Simulation summary

[DFT (PBEsol)] BiSbSe2Te [R3m, rhombohedral], two-dimensional (2D) nanosheet, 3 ML: CBM depth below vacuum = 4.83 eV